Computed values

With DFT (r2SCAN), we obtain for Au3Y3Sb4 (I-43d) (-2.4% biaxial strain parallel to (001)) a hole mass (harmonic mean over directions) of 0.771 m_e, an energy relative to the unstrained cell of 14.20 meV/atom and a mean in-plane stress, positive in tension of -3.983 GPa.
Calculations on ordered Sn0.5Ge0.5O2 (Pmn21) ([100] axis strained uniaxially by +0.5%) with DFT (PBE) yield a hole mass (harmonic mean over directions) of 1.506 m_e, an energy relative to the unstrained cell of 0.256 meV/atom and a uniaxial stress, positive in tension of 1.547 GPa.
With DFT (PBEsol), we obtain for Al2Ga3InP2As4 (P1) ([100] axis strained uniaxially by -1%) a hole mass (harmonic mean over directions) of 0.179 m_e, an energy relative to the unstrained cell of 0.765 meV/atom and a uniaxial stress, positive in tension of -1.076 GPa.
With DFT (PBEsol), we obtain for ordered Hf0.5Ti0.5O2 (Pmmm) a hole mass (harmonic mean over directions) of 2.193 m_e.
Calculations on GeScSb3Te7 (P3m1) with rev-vdW-DF2 yield a hole mass (harmonic mean over directions) of 0.128 m_e.
Calculations on PbSnBr4 (P2/m) (+5.4% shear deformation between [010] and [001]) with SCAN (remark: doubtful) yield a hole mass (harmonic mean over directions) of 0.975 m_e.
With DFT (r2SCAN), we obtain for MgSn3Cd2O6 (P4mm) (at 3 GPa) (remark: doubtful: the gap is so narrow that the bands may be inverted) a hole mass (harmonic mean over directions) of 0.685 m_e.
With DFT (r2SCAN), we obtain for In6P5As (C222) a hole mass (harmonic mean over directions) of 0.144 m_e.
Calculations on Ga4B3P7 (Cm) (+3% uniaxial strain along [001], other dimensions held) with DFT (PBEsol) yield a hole mass (harmonic mean over directions) of 0.267 m_e.
With DFT (PBEsol), we obtain for YGa7P8 (P3m1) a hole mass (harmonic mean over directions) of 0.328 m_e.
Calculations on ordered In0.5Al0.5As (P3m1) ([0001] axis strained uniaxially by +1.2%) with DFT (PBEsol) yield a hole mass (harmonic mean over directions) of 0.114 m_e, an energy relative to the unstrained cell of 1.281 meV/atom and a uniaxial stress, positive in tension of 1.354 GPa.
With PBE+D3(BJ), we obtain for Al2SeS (R3m) (at 1.5 GPa) a hole mass (harmonic mean over directions) of 0.447 m_e.
With DFT (PBE), we obtain for AlGa2As3 (Cc) a hole mass (harmonic mean over directions) of 0.108 m_e and an energy relative to the Imm2 order of -0.002 meV/atom.
Calculations on Al3PAsSb (P3m1) with DFT (PBEsol) yield a hole mass (harmonic mean over directions) of 0.237 m_e.
Calculations on Zn3Cd3Mg2O8 (P3m1) (ε_biax = +2.4% in the (11-20) plane, all other strains zero) with DFT (PBEsol) (remark: doubtful: the gap is so narrow that the bands may be inverted) yield a hole mass (harmonic mean over directions) of 0.487 m_e.
Calculations on cubic perovskite AlYO3 with DFT (PBE) yield a hole mass (harmonic mean over directions) of 0.752 m_e, a shear modulus (Hill average) of 136.7 GPa, a Young's modulus (Hill average) of 334.2 GPa, an elastic constant C11 of 368.0 GPa and an elastic constant C12 of 117.4 GPa.
Calculations on CdZnGeSiO6 (R3) with DFT (PBEsol) (remark: doubtful) yield a hole mass (harmonic mean over directions) of 2.203 m_e.
With WC, we obtain for ZrGe3O8 (C222) (using the ZrTi3O8 cell parameters) a hole mass (harmonic mean over directions) of 3.558 m_e.
With GLLB-SC, we obtain for GaAl2N3 (Cm) a hole mass (harmonic mean over directions) of 0.729 m_e.
Calculations on SnCdZn3SiO8 (R3m) with DFT (PBEsol) (remark: doubtful) yield a hole mass (harmonic mean over directions) of 2.110 m_e.
With DFT (PBE), we obtain for Hf2PbBaO6 (Amm2) (remark: doubtful) a hole mass (harmonic mean over directions) of 1.619 m_e.
With DFT (r2SCAN), we obtain for GeHfO4 (P-421m) a hole mass (harmonic mean over directions) of 1.892 m_e.
Calculations on ZrBaO2Cl2 (P4mm) (P = 4 GPa) with GLLB-SC (remark: doubtful) yield a hole mass (harmonic mean over directions) of 1.857 m_e.
With DFT (PBEsol), we obtain for a 2D sheet of Sn2GeSe6 (biaxially strained in plane by +1.5%) a hole mass (harmonic mean over directions) of 0.341 m_e, an energy relative to the unstrained cell of 4.636 meV/atom and a mean in-plane stress, positive in tension of 1.222 N/m.
With PW91, we obtain for Cd3MgS2Se2 (Cm) (ε_biax = -3% in the (001) plane, all other strains zero) a hole mass (harmonic mean over directions) of 0.313 m_e, an energy relative to the unstrained cell of 18.30 meV/atom and a mean in-plane stress, positive in tension of -3.807 GPa.
Calculations on As2Se3 (C2/m) ([001] axis strained uniaxially by -2%) with DFT-LDA (remark: doubtful: the k-points may have missed a band edge, or a crossing of bands) yield a hole mass (harmonic mean over directions) of 0.190 m_e.
Calculations on Zn6MgO7 (Imm2) (+1% biaxial strain parallel to (001)) with DFT (PBE) yield a hole mass (harmonic mean over directions) of 0.528 m_e, an energy relative to the unstrained cell of 0.715 meV/atom and a mean in-plane stress, positive in tension of 0.954 GPa.
With PBE+D3(BJ), we obtain for alpha-Si3N4 (P31c) (+1% biaxial strain parallel to (0001)) a hole mass (harmonic mean over directions) of 1.386 m_e.
Calculations on Li8S3O (Pm-3m) with DFT (r2SCAN) yield a hole mass (harmonic mean over directions) of 0.811 m_e.
Calculations on β-NaFeO2-type MgSiN2 (+1.6% biaxial strain parallel to (001)) with DFT (PBE) yield a hole mass (harmonic mean over directions) of 1.408 m_e, an energy relative to the unstrained cell of 6.433 meV/atom and a mean in-plane stress, positive in tension of 5.886 GPa.
Calculations on AlB5N6 (R32) (+2% biaxial strain parallel to (0001)) with DFT-LDA yield a hole mass (harmonic mean over directions) of 0.984 m_e.
Calculations on WZrRb2Cl6 (P-3m1) with DFT (PBE) yield a hole mass (harmonic mean over directions) of 1.075 m_e.